DFT results

| crystal | symmetry | system | theory | remark | result |
|---|---|---|---|---|---|
| CdI2-type rhodium ditelluride | - | at the r2SCAN equilibrium geometry | HSE | without dispersion, so weakly bound layers or chains may lie too far apart | areal ballistic conductance for transport normal to the (0001) plane 0.399 ×10¹⁵ S/m²; areal ballistic conductance for transport normal to the (10-10) plane 0.572 ×10¹⁵ S/m²; areal ballistic conductance for transport normal to the (11-20) plane 0.573 ×10¹⁵ S/m²; areal ballistic conductance for transport normal to the (10-11) plane 0.523 ×10¹⁵ S/m² |
| D022 Ga3Hf | - | at the r2SCAN equilibrium geometry | r2SCAN + SOC | - | areal ballistic conductance for transport normal to the (001) plane 0.462 ×10¹⁵ S/m²; areal ballistic conductance for transport normal to the (100) plane 0.522 ×10¹⁵ S/m²; areal ballistic conductance for transport normal to the (110) plane 0.476 ×10¹⁵ S/m²; areal ballistic conductance for transport normal to the (101) plane 0.521 ×10¹⁵ S/m²; areal ballistic conductance for transport normal to the (111) plane 0.480 ×10¹⁵ S/m² |
| L21 AlNbRu2 | - | at the r2SCAN equilibrium geometry | GGA-PBEsol | it has a gap, or nearly one, in some functional, so may be no metal | areal ballistic conductance for transport normal to the (001) plane 0.0782 ×10¹⁵ S/m²; areal ballistic conductance for transport normal to the (110) plane 0.0815 ×10¹⁵ S/m²; areal ballistic conductance for transport normal to the (111) plane 0.0828 ×10¹⁵ S/m² |
| NbRhSi | Pnma | crystal structure from r2SCAN, cell edges b, a, c in order of increasing length | LAK | - | areal ballistic conductance for transport normal to the (111) plane 0.152 ×10¹⁵ S/m² |